At the HSE06-D3(BJ)//r2SCAN+rVV10 level, the reaction O-H* + Hf(NEtMe)4 → O-Hf(NEtMe)3* + HNEtMe (Hf(NEtMe)4 = tetrakis(ethylmethylamido)hafnium) on amorphous HfO2 with 6.7 OH/nm² (1.19 nm² supercell) (remark: r2SCAN+rVV10 missed its lab check on barriers; crowded by its periodic images; includes a rearrangement of the surface; one patch of a glass that a learned potential made) shows a reaction barrier from the adsorbed state of 0.07 eV.

At the HSE06-D3(BJ)//r2SCAN+rVV10 level, the reaction Si-H* + MoOCl4 → Si-MoOCl3* + HCl on Si(100)(2×1) saturated with one NH2/H pair per dimer (all NH2 on one side of the row) (1.18 nm² supercell) (remark: r2SCAN+rVV10 missed its lab check on barriers; an electron probably moves on adsorption) shows a reaction barrier from the adsorbed state of 1.07 eV.

At the rev-vdW-DF2//r2SCAN+rVV10 level, the reaction [C4H9S]* + CCTBA → [C4H9S]Co2(CO)5(C6H10)* + CO (CCTBA = dicobalt hexacarbonyl tert-butylacetylene) at a full inhibitor layer of butanethiol (bound by BuSH → C4H9S* + ½ H2; 5.6 per nm²) on bare (100) face of TiN (1.78 nm² supercell) (remark: not checked against measurements; from a constrained structure, not a true saddle; its electronic state is in doubt; the reference layer relaxed to a lower form) shows a reaction barrier from the adsorbed state of 6.60 eV.

At the r2SCAN+rVV10 level, the reaction Ru(cymene)(chd·H)* + H2 → RuH(cymene)(chd·H)* + H* (with that H on an atom that held the fragment) on β-Si3N4(0001) with 6.0 OH and 6.0 NH per nm², carrying the product of O-H* + Ru(cymene)(chd) → O-Ru(cymene)(chd·H)* (1.50 nm² supercell) (remark: not checked against measurements; a lower path may exist; the slab has a lower form) shows a reaction barrier from the adsorbed state of 1.16 eV and a transition-state energy referenced to the reactants at infinite separation of 1.08 eV.

According to RPBE//r2SCAN+rVV10, the reaction C8H18O3P* → C8H17* + HO3P* at a full inhibitor layer of octylphosphonic acid (bound by OctPO3H2 → PC8H18O3* + ½ H2; 5.7 per nm²) on clean Ru(0001) (1.57 nm² supercell) (remark: r2SCAN+rVV10 missed its lab check on layers' densities and losses) has an activation barrier of 3.00 eV.

At the r2SCAN+rVV10 level, the reaction Mo(PhEt)(PhEt·H)* + H2 → MoH(PhEt)(PhEt·H)* + H* (with that H on an atom that held the fragment, and then MoC16H22 leaves to the gas) on amorphous SiO2 with 4.1 OH per nm², carrying the product of O-H* + Mo(PhEt)2 → O-Mo(PhEt)(PhEt·H)* (1.45 nm² cell) (remark: not checked against measurements; a lower path may exist; an approximate top, which may be no true saddle; one patch of a glass that a learned potential made; the precursor's own reaction is doubtful; the saddle covers only part of the step; the slab has a lower form) shows a reaction barrier from the adsorbed state of 0.97 eV and a transition-state energy referenced to the reactants at infinite separation of 0.90 eV.